Crystal  System  Functional  Remark  E_seg at the most stable site (reference: most stable site in bulk Ru, negative = bound) [eV]
W at the (10-11)[1-210] symmetric tilt grain boundary in hcp Ru  1.52 solute atoms per nm²  DFT-PBEsol  the same calculation in r2SCAN missed its lab check  -0.24